First-principles data

* SnB4O7 [#31]: HSE06 with spin-orbit coupling where it matters, at 300 K HSE06 hole DOS mass 1.66 m_e
* CuAlSiSe4 [#82]: HSE06 with spin-orbit coupling where it matters, at 300 K HSE06 hole DOS mass 2.45 m_e
* AlGeTe [R-3m], carriers: holes: HSE06 with spin-orbit coupling where it matters, at 300 K HSE06 hole DOS mass 0.41 m_e
* Cu2ZnSnSeS3 [P1]: HSE06 with spin-orbit coupling where it matters, at 300 K HSE06 hole DOS mass 0.95 m_e
* BaAg2GeTe4 [#23]: HSE06 with spin-orbit coupling where it matters, at 300 K HSE06 hole DOS mass 0.41 m_e
* CuMg2InSe4 [#31], carriers: holes: HSE06 with spin-orbit coupling where it matters, at 300 K HSE06 hole DOS mass 1.38 m_e
* AgCu3In4Se8 [P1]: HSE06 with spin-orbit coupling where it matters, at 300 K HSE06 hole DOS mass 0.93 m_e
* InAs: HSE06 with spin-orbit coupling where it matters, at 300 K HSE06 hole DOS mass 0.63 m_e
* Tl2Cu2SnTe4 [Fmm2]: HSE06 with spin-orbit coupling where it matters, at 300 K HSE06 hole DOS mass 1.04 m_e
* Cu2HgSiS4 [#31]: HSE06 with spin-orbit coupling where it matters, at 300 K HSE06 hole DOS mass 1.31 m_e
* MgHfN2 [#141]: HSE06 with spin-orbit coupling where it matters, at 300 K HSE06 hole DOS mass 0.76 m_e
* HgZn2Se3 [#9]: HSE06 with spin-orbit coupling where it matters, at 300 K HSE06 hole DOS mass 0.73 m_e
* zinc-blende GeSi [#216]: HSE06 with spin-orbit coupling where it matters, at 300 K HSE06 hole DOS mass 0.53 m_e
* SrZn2As2 [#164]: HSE06 with spin-orbit coupling where it matters, at 300 K HSE06 hole DOS mass 0.29 m_e
* SrCaB5O9Cl·H2O [P1]: HSE06 with spin-orbit coupling where it matters, at 300 K HSE06 hole DOS mass 6.43 m_e
* chalcopyrite CuGaTe2: HSE06 with spin-orbit coupling where it matters, at 300 K HSE06 hole DOS mass 0.48 m_e
* Al27BiP26 [F-43m], carriers: holes: HSE06 with spin-orbit coupling where it matters, at 300 K HSE06 hole DOS mass 1.05 m_e
* chalcopyrite MgSiAs2: HSE06 with spin-orbit coupling where it matters, at 300 K HSE06 hole DOS mass 0.36 m_e
* Ag2HgSnTe2Se2 [C2], carriers: holes: HSE06 with spin-orbit coupling where it matters, at 300 K HSE06 hole DOS mass 0.39 m_e
* BaCu2Se2 [Pnma]: HSE06 with spin-orbit coupling where it matters, at 300 K HSE06 hole DOS mass 0.62 m_e
* CdAsP [#24]: HSE06 with spin-orbit coupling where it matters, at 300 K HSE06 hole DOS mass 0.86 m_e
* empressite (AgTe): HSE06 with spin-orbit coupling where it matters, at 300 K HSE06 hole DOS mass 0.99 m_e
* ZrCuSiAs-type LaMnAsO, carriers: holes: HSE06 with spin-orbit coupling where it matters, at 300 K (remark: without spin-orbit coupling) HSE06 hole DOS mass 2.21 m_e
* chalcopyrite ZnSiP2 [I-42d]: HSE06 with spin-orbit coupling where it matters, at 300 K HSE06 hole DOS mass 0.50 m_e
* Mg3SbN [Pm-3m]: HSE06 with spin-orbit coupling where it matters, at 300 K HSE06 hole DOS mass 0.56 m_e
* HgZn4Se5 [#160]: HSE06 with spin-orbit coupling where it matters, at 300 K HSE06 hole DOS mass 0.81 m_e
* Cu2ZnSiTe2S2 [#5], carriers: holes: HSE06 with spin-orbit coupling where it matters, at 300 K HSE06 hole DOS mass 0.81 m_e
* Cd4Te3S [#215]: HSE06 with spin-orbit coupling where it matters, at 300 K HSE06 hole DOS mass 0.91 m_e
* LaNdSe3 [#62]: HSE06 with spin-orbit coupling where it matters, at 300 K (remark: without spin-orbit coupling) HSE06 hole DOS mass 1.97 m_e
* PtGeSe [#29]: HSE06 with spin-orbit coupling where it matters, at 300 K HSE06 hole DOS mass 0.61 m_e
* AgAsS2 [#148]: HSE06 with spin-orbit coupling where it matters, at 300 K HSE06 hole DOS mass 5.08 m_e
* AgIn3As2Te2 [P-4m2]: HSE06 with spin-orbit coupling where it matters, at 300 K HSE06 hole DOS mass 0.28 m_e